Simulation summary

According to DFT-r2SCAN, a Eu₃HgO(100) slab in Pm-3m, no. 221 has an adsorption energy of whole NH3 in r2SCAN of -0.56 eV. According to DFT-r2SCAN, a Fe₄CoGe₂(0001) slab in R-3m, no. 166 has an adsorption energy of whole NH3 in r2SCAN of -0.92 eV. At the DFT-r2SCAN level, a Sc₅TiN₆(131) slab in C2/m, no. 12 shows an adsorption energy of whole NH3 in r2SCAN of -0.67 eV. According to DFT-r2SCAN, an InMo₃Te₃(10-10) slab in P6₃/m, no. 176 has an adsorption energy of whole NH3 in r2SCAN of -0.39 eV. According to DFT-r2SCAN, a BaCu₂Ga₃(110) slab in Cmcm, no. 63 has an adsorption energy of whole NH3 in r2SCAN of -0.65 eV. According to DFT-r2SCAN, a ZnSc₆S₄(130) slab in Cmcm, no. 63 has an adsorption energy of whole NH3 in r2SCAN of -1.02 eV. According to DFT-r2SCAN, a Sc₄AsS₃(100) slab in I4/mmm, no. 139 has an adsorption energy of whole NH3 in r2SCAN of -0.90 eV. At the DFT-r2SCAN level, a MnCo₂Ga₄(112) slab in P4/mmm, no. 123 shows an adsorption energy of whole NH3 in r2SCAN of -0.84 eV. According to DFT-r2SCAN, a Ba₄O₃(100) slab in Pm-3m, no. 221 has an adsorption energy of whole NH3 in r2SCAN of -0.52 eV. At the DFT-r2SCAN level, the (001) surface of Sr4Zn3Ga in Pmm2 shows an adsorption energy of whole NH3 in r2SCAN of -0.65 eV. According to DFT-r2SCAN, a TlDy₆S₄(130) slab in Cmcm, no. 63 has an adsorption energy of whole NH3 in r2SCAN of -1.02 eV. At the DFT-r2SCAN level, the (010) surface of ScIn2 in Cmmm shows an adsorption energy of whole NH3 in r2SCAN of -1.11 eV. At the DFT-r2SCAN level, a Mg₁₇InAl₁₁(110) slab in Cm, no. 8 shows an adsorption energy of whole NH3 in r2SCAN of -0.89 eV. At the DFT-r2SCAN level, the (001) surface of TaP in I41md shows an adsorption energy of whole NH3 in r2SCAN of -1.49 eV. According to DFT-r2SCAN, the (10-12) surface of LaAuGe in P63mc has an adsorption energy of whole NH3 in r2SCAN of -0.94 eV. According to DFT-r2SCAN, an Yb₃Ge₅(11-21) slab in P-62m, no. 189 has an adsorption energy of whole NH3 in r2SCAN of -0.99 eV. According to DFT-r2SCAN, a Sc₃Se₃S(100) slab in I4₁32, no. 214 has an adsorption energy of whole NH3 in r2SCAN of -1.11 eV. According to DFT-r2SCAN, the (201) surface of Th2HgPb5 in Pbam has an adsorption energy of whole NH3 in r2SCAN of -1.15 eV. At the DFT-r2SCAN level, a HfZrAg₂Ga₂(11-20) slab in P-6m2, no. 187 shows an adsorption energy of whole NH3 in r2SCAN of -1.27 eV. According to DFT-r2SCAN, a Heusler Ni₂TaAl(110) slab has an adsorption energy of whole NH3 in r2SCAN of -1.48 eV. At the DFT-r2SCAN level, a CaAg₆Ga₂(112) slab in P4/mmm, no. 123 shows an adsorption energy of whole NH3 in r2SCAN of -0.92 eV. According to DFT-r2SCAN, a BaCuGa(110) slab in P2₁3, no. 198 has an adsorption energy of whole NH3 in r2SCAN of -0.65 eV. According to DFT-r2SCAN, an Al₂Ti₅N₃(01-12) slab in R-3m, no. 166 has an adsorption energy of whole NH3 in r2SCAN of -0.96 eV. According to DFT-r2SCAN, the (10-10) surface of AlTi2V2N3 in P63/mmc has an adsorption energy of whole NH3 in r2SCAN of -0.86 eV.